Computed values

Formula  Space group  Functional  Calculated band gap [eV]
Mg₂PdGa₃  Pmm2, #25  DFT-HSE06  0.0